Calculated properties

Calculations on the aqueous half-reaction [Te(OH)6] + 2 e⁻ ⇌ [TeO2(OH)2]²⁻ + 2 H2O with PBE0-D3(BJ)/SMD//B3LYP-D4 with 12 explicit outer waters (remark: the method's mean absolute error on like measurements is 0.19 V) yield a standard reduction potential E° versus the standard hydrogen electrode of 0.51 V.

With PBE0-D3(BJ)/SMD//B3LYP-D4 with no outer waters and a literature proton hydration energy, we obtain for the aqueous half-reaction [Cu(C2H3O2)(H2O)5]⁺ + e⁻ ⇌ [Cu(C2H3O2)(H2O)] + 4 H2O (ligand, in any protonation state: acetate) (remark: the same calculation in ωB97M-V/SMD missed its lab check; the method's mean absolute error on like measurements is 0.38 V) a standard reduction potential E° versus the standard hydrogen electrode of 0.39 V.